Simulation summary

Task: estimate the RPBE result for bulk diffusion of Ir in Rh (remark: the same calculation in r2SCAN missed its lab check).
Answer: overall diffusion activation energy (migration plus any defect formation) 3.78 eV